First-principles data

Ag1 Au2 Mg2 (100) surface (space group P4/mbm), 11.2 Å film
functional: HSE06
remark: doubtful: it includes the strain energy of another functional's geometry
surface energy: 1.1 J m-2

Ca2 Cd1 I6 (space group P$\bar{3}$1m), two-dimensional crystal, 2 layers
functional: LDA
electron affinity: 4.1 eV